Computed values

[DFT (PBEsol)] LaYCu₂ [#225], (110) surface, 12.4 Å thick: density of states within about 0.2 eV of the Fermi energy = 0.922 states/eV per atom
[hybrid DFT (HSE06)] Ga₂Al₃Sb₅ [#119], (100) surface, 4.3 Å thick: electron affinity (EA) = 3.6 eV
[DFT (PBEsol)] InAl₃P₃As [#1], Al-site Ga (Ga_Al) (site 2 of 3), 1 of 12 replaced: substitution energy = 0.3 eV
[DFT (PBEsol)] ScAl₅N₆ [#157], (101̄0) surface, 4.8 Å thick: γ_surf = 2.4 J m-2
[AM05] Rh7Al3 [C2/m], (100) surface, 12.8 Å film: density of states within about 0.2 eV of the Fermi energy = 1.024 states/eV per atom
[DFT (r2SCAN)] BaCaPt2Ga2 [P-3m1], neutral Ca vacancy, 24-atom cell, from the pure elements: E_f = 3.0 eV
[DFT (r2SCAN)] MgHfIr₂ [#123], Mg-site Cd (Cd_Mg), 1 of 8 replaced: substitution energy = 1.1 eV
[r2SCAN+SOC] ScPd₅Si [#123], neutral vacancy on the Pd sublattice (V_Pd) (12-fold site), 28 atoms per supercell, pure elements as reference (remark: doubtful: it includes the strain energy of another functional's geometry): E_f = 2.0 eV
[DD-r2SCANH] K₂YBiS₄ [#10]: calculated maximum bandgap in the neighbourhood of the Fermi energy = 3.417 eV, calculated HOMO-LUMO gap = 3.417 eV
[DFT (r2SCAN)] Fe5Si3 [P63/mcm]: density of states within about 0.4 eV of the Fermi energy = 0.683 states/eV per atom, spin polarization ratio near the Fermi energy = -57.22 %, largest on-site spin moment = 2.154 Bohr magnetons; vs experiment: ordered moment = 1.55 μB (Mn5Si3 type, for Fe, other of two inequivalent Fe sites)
[DFT (r2SCAN)] Fe2RhAu [P4/mmm], neutral Fe-on-Rh antisite, 32-atom cell: density of states within about 0.4 eV of the Fermi energy = 0.617 states/eV per atom, spin polarization ratio near the Fermi energy = -62.68 %
[PET-OMat-S (machine-learned potential)] Ta₄W₃Mo [#47], neutral vacancy on the Ta sublattice (V_Ta) (next to 8 W), 32 atoms per supercell, pure elements as reference: E_f = 4.8 eV
[TM] WNi₃ [#194], (0001) surface, 6.3 Å thick: E_vac − EF = 5.2 eV
[r2SCAN+rVV10] WCo8 [I4/mmm] (remark: doubtful: it includes the strain energy of another functional's geometry): ΔEf = 0.1 eV/atom
[DFT (r2SCAN)] Pb₆SSe₃Te₂ [#25], Pb-site Ga (Ga_Pb) (site 1 of 6), 1 of 24 replaced: cell parameter a = 4.406 angstrom, unit-cell edge length b = 6.246 angstrom, cell length c = 13.37 angstrom, ⟨dNN⟩ (dopant site, 6-fold coordination) = 3.044 angstrom, relative change in mean atomic volume = -0.774 %
[r2SCAN+D3(BJ)-ATM] ZrV₂Te₆, Te-site Bi (Bi_Te) (next to 2 V and 1 Zr) in a sheet, 1 of 18 replaced (remark: doubtful): total spin magnetic moment of the cell = 10.18 Bohr magnetons
[DFT (r2SCAN)] Ta₂WRu₉ [#123], neutral vacancy on the Ru sublattice (V_Ru) (site 1 of 4), cell size N_atoms = 48: density of states within about 0.4 eV of the Fermi energy = 1.009 states/eV per atom
[LDA+SOC] Mg₄Pt₂Ag [#166], (101̄1) surface, 11.5 Å thick (remark: doubtful): density of states within about 0.2 eV of the Fermi energy = 0.358 states/eV per atom
[MACE-MPA-0 (machine-learned potential)] ScPd₅Ag₂ [#139]: Hill-averaged shear modulus GH = 42.60 GPa, VRH-averaged elastic modulus E = 114.0 GPa, c11 = 152.7 GPa, c12 = 96.64 GPa, c13 = 102.5 GPa, c33 = 148.2 GPa
[DFT (LDA)] CaC₁₂ [#191], ultrathin sheet, 1L nanosheet (remark: doubtful: it includes the strain energy of another functional's geometry): ΔEf = 0.0 eV/atom
[vdW-DF-cx] MnIr3 [Pm-3m], (111) surface, 4.4 Å film: density of states within about 0.2 eV of the Fermi energy = 1.253 states/eV per atom, spin polarization ratio near the Fermi energy = 33.08 %, largest on-site spin moment = 3.739 Bohr magnetons
[hybrid DFT (HSE06)] ScZr₂Co [#62], (100) surface, 9.2 Å thick: calculated VBM–CBM gap = 0.0 eV
[HSE06+D3(BJ)] CuC₂N₃ [#63]: ΔEf = 0.4 eV/atom
[PBEsol+DMFT] NaRuPb₂O₆ [#14], (001) surface, 12.1 Å thick: calculated VBM–CBM gap = 0.0 eV
[DFT (r2SCAN)] BaCaPd₁₀ [#47], neutral vacancy on the Pd sublattice (V_Pd) (site 4 of 5), cell size N_atoms = 24: average outward relaxation of the first-neighbor shell around the defect = -0.034 angstrom, maximum change in position of a host atom = 0.162 angstrom
[hybrid DFT (HSE06)] Ag₄InBi [#216], In-site Cd (Cd_In), 1 of 4 replaced: calculated HOMO-LUMO gap = 0.000 eV
[DFT (r2SCAN)] Ga₃AlSb₃As [#38]: average distance d_avg from As to the 4 nearest atoms = 2.536 angstrom
[PET-MAD-S 1.6 (machine-learned potential)] In3GaTe4 [R-3m], (11-20) surface, 10.7 Å film: γ_surf = 0.3 J m-2
[HSEsol] ScCo₄Sb₂ [#136], (100) surface, 7.3 Å thick: calculated VBM–CBM gap = 0.0 eV
[hybrid DFT (HSE06)] Al7GeC4O4 [R3m], middle pair (remark: doubtful: it includes the strain energy of another functional's geometry): pair association energy (negative favors association) = -1.672 eV
[EV93] HfTiZr2Se2O10 [Cm] (remark: doubtful): conduction-band effective mass = 4.87 m₀
[DFT (LDA)] InAlTe₃ [#14], (100) surface, 12.4 Å thick: electron affinity (EA) = 4.7 eV